Simulation summary

crystal & case & theory & remark & ΔBE(C 1s) vs. C bonded to 2 H and O in HCHO(g) [eV] & initial-state part of the C 1s shift (relative to C bonded to 2 H and O in gaseous HCHO) [eV] & final-state (screening) part of the C 1s shift (relative to C bonded to 2 H and O in gaseous HCHO) [eV] \\
\hline
hydroxylated α-quartz SiO2(0001) (9.7 geminal OH/nm²) & C atom (in CH2O; bonded to 2 H and O, and to O of the surface) of reacted HCHO (turned into CH3O2 (with OH from the slab, on Si)), 0.70 nm⁻² coverage & r2SCAN ΔSCF on r2SCAN+rVV10 geometries & not checked against measurements; other products may be lower & -0.79 & 0.70 & -1.49 \\